Formula, Symmetry, Case, Method, Remark, Result, experimental value
defect chalcopyrite zinc indium telluride, -, -, HSE06+D3, -, volume 32 A^3/atom, -
Zr₂Rh₂Pb, No. 127, -, r2SCAN meta-GGA, -, calculated density 10.34 g cm⁻³; cohesive energy per atom 5.71 eV atom⁻¹; D(E_F) 0.346 per eV per atom, -
AcPdGe, P-6m2, (0001) surface, r2SCAN meta-GGA, -, work function 1.9 eV, -
tetragonal BiOCl, P4/nmm, -, r2SCAN+D4, -, calculated density 7.70 g cm⁻³; signed distance to the hull of all other phases (positive above) -112 meV per atom, density 7.72 g/cm³ (bismoclite)
Ac₂Ir₅B₄, No. 69, (0 1 0) face, GGA-PBE, -, γ_surf 1.4 J/m2, -
La₃Mg₃Ni₂Au, No. 174, "(213̄1) face, spin polarization neglected", r2SCAN meta-GGA, -, γ_surf 1.0 J/m2, -
Al₂TeO₆, No. 70, -, r2SCAN+rVV10, -, formation energy per atom -2.4 eV atom⁻¹, -
KAlPH, No. 156, -, r2SCAN+rVV10, -, calculated density 2.05 g cm⁻³; cohesive energy per atom 3.26 eV atom⁻¹, -
LaPtGa, P-62m, -, BEEF-vdW, -, formation energy per atom -1.0 eV atom⁻¹, -
Bi₂ThO₄Cl₂, No. 139, -, r2SCAN+D4, -, "m*_DOS,e 0.64 m0; smallest vertical gap to the next band up among states near the conduction band edge 0.52 eV; smallest principal value of the conduction-band effective mass tensor 0.33 m0; electron effective mass in the heaviest direction 4.19 m0; energy separation to the next conduction band at the CBM 0.71 eV; valence-band DOS effective mass 2.82 m0", -
Sr₆Ni₄Ga₂O₁₇, No. 5, -, "PET-MAD corrected by r2SCAN+U, by classical dynamics", an upper limit, "log₁₀ of the oxygen self-diffusion coefficient (or its upper limit) from molecular dynamics with a DFT-corrected interatomic potential at 1200 K with 2% of O sites vacant -7.08 cm²/s; log₁₀ of the 1200 K O ionic conductivity σ (O vacancy fraction 2%, may be an upper limit) -1.69 log₁₀ of S/cm", -
"ZnTe:As ([As] = 10^17.4 cm⁻³, growth temperature 720 °C, anion share 0.2)", -, -, VASP (PBEsol with hybrid band edges), -, decimal logarithm of the hole number density per cubic centimetre 17.32; acceptor level above the valence band maximum 0.0495 eV; supersaturation (μ − μ_sat) -0.612 eV, -